DFT results

| compound | space group | method | remark | mixing energy relative to NaLiNb$_2$O$_6$ and NaLiTa$_2$O$_6$ in the R3 structure [meV/atom] |
|---|---|---|---|---|
| rhombohedral NaLiTaNbO$_6$ | R3, No. 146 | optB88-vdW | doubtful: it includes the strain energy of another functional's geometry | 2.590 |